DFT results

formula  symmetry  system  method  remark  result
AgTl  P4/mmm  on the lattice of AgCd  PBE  -  mean density of states in a window of roughly ±0.2 eV centred on EF 0.315 states/eV per atom
W  Fm-3m  -  PW91  -  mean density of states in a window of roughly ±0.2 eV centred on EF 1.305 states/eV per atom; average Fermi velocity 4.734 10⁵ m/s
Ta2Si3C5  I-4m2  -  r2SCAN  -  mean density of states in a window of roughly ±0.2 eV centred on EF 0.409 states/eV per atom
SrPb  Cmcm  -  PBE  -  mean density of states in a window of roughly ±0.2 eV centred on EF 0.451 states/eV per atom; polarization-averaged intraband plasma energy 2.914 eV; directionally averaged resistivity–mean free path product 34.12 10⁻¹⁶ Ω m²
CaCuP  P63/mmc  -  PBEsol  doubtful: the average over energy may be far from the value at the Fermi level itself, and can even change the other way  mean density of states in a window of roughly ±0.2 eV centred on EF 0.100 states/eV per atom
FeCoMn2  Fm-3m  -  PBE  -  mean density of states in a window of roughly ±0.2 eV centred on EF 0.902 states/eV per atom; average Fermi velocity 2.778 10⁵ m/s; spin polarisation near the Fermi level 80.99 %; maximum local spin moment 2.381 μB
Ta2MoN3  P-6m2  at 4 gigapascals  PBEsol  doubtful: the average over energy may be far from the value at the Fermi level itself, and can even change the other way  mean density of states in a window of roughly ±0.2 eV centred on EF 0.370 states/eV per atom
rutile-type iridium(IV) oxide  -  -  PBEsol  -  mean density of states in a window of roughly ±0.2 eV centred on EF 0.473 states/eV per atom
CaY2CrO6  R-3  -  revPBE  -  mean density of states in a window of roughly ±0.2 eV centred on EF 0.572 states/eV per atom; spin polarisation near the Fermi level 100 %; maximum local spin moment 1.927 μB
PdAu  R-3m  +2.4% uniaxial strain along [1-100]  PBE  doubtful: the average over energy may be far from the value at the Fermi level itself, and can even change the other way  mean density of states in a window of roughly ±0.2 eV centred on EF 0.669 states/eV per atom
NbZrO4  P-4m2  -  LDA  -  mean density of states in a window of roughly ±0.2 eV centred on EF 0.637 states/eV per atom
chromium orthoniobate  Cmmm  uniaxially strained by +1.5% along [010]  revPBE  -  mean density of states in a window of roughly ±0.2 eV centred on EF 0.157 states/eV per atom; spin polarisation near the Fermi level 94.92 %; maximum local spin moment 2.785 μB
RuNiAl2  P4/mmm  -  PBEsol  -  mean density of states in a window of roughly ±0.2 eV centred on EF 0.352 states/eV per atom; average Fermi velocity 5.273 10⁵ m/s; Hill-averaged shear modulus GH 110.4 GPa; VRH Young's modulus 278.1 GPa; elastic stiffness coefficient c11 303.3 GPa; elastic stiffness coefficient c12 142.5 GPa
RuS2  P63/mmc  -  PBE  -  mean density of states in a window of roughly ±0.2 eV centred on EF 0.934 states/eV per atom
MnZnO2  Pmc21  -2% biaxial strain in the (001) plane  optB88-vdW  doubtful  mean density of states in a window of roughly ±0.2 eV centred on EF 0.055 states/eV per atom; spin polarisation near the Fermi level 73.92 %
TaWS2Se2  P3m1  (0001) plane strained biaxially by +1.5%  PBE+D3(BJ)  -  mean density of states in a window of roughly ±0.2 eV centred on EF 0.430 states/eV per atom; E_strained − E_unstrained 6.344 meV per atom; half-trace of the in-plane stress tensor (compression negative) 3.529 GPa
ZrSi2CGe2  P3m1  -  PBEsol  -  mean density of states in a window of roughly ±0.2 eV centred on EF 0.450 states/eV per atom
Pd2Pt2GeSi  P-6m2  on the lattice of Pd2Ni2GeSi  r2SCAN  -  mean density of states in a window of roughly ±0.2 eV centred on EF 0.391 states/eV per atom
Mn2STe  R-3m  -  PBEsol  doubtful  mean density of states in a window of roughly ±0.2 eV centred on EF 0.256 states/eV per atom
Mo3CrCN3  Pm  at 3 gigapascals  PBE  -  mean density of states in a window of roughly ±0.2 eV centred on EF 0.551 states/eV per atom
Mn5FeGe2  Amm2  -  r2SCAN+rVV10  -  mean density of states in a window of roughly ±0.2 eV centred on EF 0.604 states/eV per atom; spin polarisation near the Fermi level -26.36 %; maximum local spin moment 3.599 μB
ordered CuCoAs0.5Sb0.5  P4mm  uniaxially strained by +1.5% along [110]  LDA  -  mean density of states in a window of roughly ±0.2 eV centred on EF 0.821 states/eV per atom; spin polarisation near the Fermi level 11.69 %; maximum local spin moment 0.191 μB
CoAlNi  P3m1  -  PBEsol  doubtful  mean density of states in a window of roughly ±0.2 eV centred on EF 1.087 states/eV per atom
Cd2AuAg  Fm-3m  with the lattice vectors of Mg2AuAg  PBE  -  mean density of states in a window of roughly ±0.2 eV centred on EF 0.230 states/eV per atom; average Fermi velocity 15.06 10⁵ m/s